DFT results

crystal  symmetry  case  method  remark  electron affinity [eV]  measured
CaAl2Si2  -  (11-20) film, about 8 Å thick, with Sr for the outermost Ca  PBE  -  3.2  -
In3NAs2  P3m1  (11-20) surface, 6.0 Å thin film  PBEsol  -  4.5  -
HgCdSe2  -  thin film exposing the (11-20) face, thickness ≈ 9 Å  r2SCAN+D3(BJ)  -  4.6  -
rhombohedral Sb2Se3  R-3m  nanosheet, 3-layer-thick film  PBE+D3  -  4.9  Sb2Se3 (Pnma): electron affinity 4.15 eV
Ga2AlSb3  Imm2  (100) surface, 4.4 Å film  PBE  -  3.9  -
CuPt-ordered In2SbAs  R3m  (11-20) surface, 6.7 Å thin film  LDA  -  4.7  -
InGaAlP3  Cm  (0 1 0) surface, 8.0 Å thin film  HSE06@PBE  -  3.8  -
vacancy-ordered double perovskite Cs2SnCl6  Fm-3m  (1 1 1) surface, 6.0 Å thin film  HSE06@PBE  -  3.4  -
HgZnSeTe  R3m  (11-20) surface, 8.6 Å thin film  LDA  -  4.7  -
Ga3PAs2  Imm2  (0 1 0) surface, 11.8 Å thin film  PBE+D3  -  4.0  -
Bi2O2Te  I4/mmm  (101) surface, 11.3 Å film  PBE+D3(BJ)  -  3.5  -
ilmenite-type ZnSnO3  R-3  (0001) surface, 9.5 Å thin film  PBE+D3(BJ)  -  5.1  -
Ba2YTaO6  Fm-3m  (1 1 0) surface, 6.0 Å thin film  r²SCAN  -  2.5  -
HfZrS6  Pm  nanosheet, 2-layer-thick film  PBE0@PBE  doubtful  4.2  -
CaMg2Bi2  P-3m1  (11-20) surface, 9.5 Å film  r²SCAN  -  3.2  -
Sc4InN5  I4/mmm  (1 1 0) surface, 9.1 Å thin film  PBE  -  2.9  -
MoTe4Br  -  neutral tellurium vacancy (site 1 of 4) in a sheet, 36 atoms/cell  HSE06@PBE  -  3.9  -
GaAl2As3  Imm2  (0 1 0) surface, 12.2 Å thin film  LDA  -  4.3  -
chalcopyrite CuInSe2  I-42d  (1 1 0) surface, 10.2 Å thin film  revPBE+D3  -  4.2  CuInSe2 (chalcopyrite, I-42d): electron affinity 4.7 eV
zinc-blende GaP  F-43m  (1 1 0) surface, 15.4 Å thin film  WC  -  4.3  electron affinity 3.45 eV (single crystal, (110) face, cleaved surface, approximate preliminary value, photoemission)
InGaZnO4  R3m  (11-20) surface, 4.9 Å thin film  r²SCAN  -  4.4  -
Mg2Zn3O5  C2/m  (100) surface, 13.6 Å film  PBE  -  3.9  -
Al2AsSb  R3m  (11-20) surface, 10.5 Å thin film  r²SCAN  -  4.5  -
BiSb3Se2TeS3  -  nanosheet  PBEsol  doubtful  4.6  -
tetragonal scheelite BiVO4  -  (0 0 1) surface, 11.6 Å thin film  PBEsol  -  5.1  -
Rb2SnF6  P-3m1  (10-10) surface, 10.7 Å thin film  RPBE  -  1.8  -
PbTe  P63/mmc  (0 1 0) surface, 11.6 Å thin film  PBEsol  -  4.4  PbTe (phase not stated): electron affinity 4.6 eV (77 K)
sphalerite ZnTe  -  (1 1 0) surface, 8.7 Å thin film  PBEsol  -  3.5  ZnTe (F-43m): electron affinity 3.5 eV (300 K)
GaAlSb2  R3m  (11-20) surface, 8.7 Å thin film  HSE06@PBE  -  3.8  -
Hf3Zr2S10  C2/m  nanosheet, 1 monolayer  rev-vdW-DF2  -  5.4  -
MgAl2H8  -  substitutional cadmium impurity at the aluminum site in a sheet, substitution level 1/8  HSE06  doubtful  5.2  -
Sn  P63/mmc  (0001) surface, 7.7-Å-thick slab passivated with hydrogen  PBE+D3(BJ)  -  4.4  -